{"compound": "Mg₂RhPt₅", "space_group": "Pbam", "method": "r²SCAN", "hyperbolic spectral bandwidth Δ(ħω) [eV]": 0.00, "mean ε2 over 800–2500 nm (interband only, no Drude term)": 43}
{"compound": "RhPtAl", "space_group": "I4mm", "method": "r²SCAN", "hyperbolic spectral bandwidth Δ(ħω) [eV]": 0.00, "mean ε2 over 800–2500 nm (interband only, no Drude term)": 33}